## Sc2Ge2Se5 [P-3m1]
PBEsol0 results
calculated lowest direct band-gap energy E_dir: 1.808 eV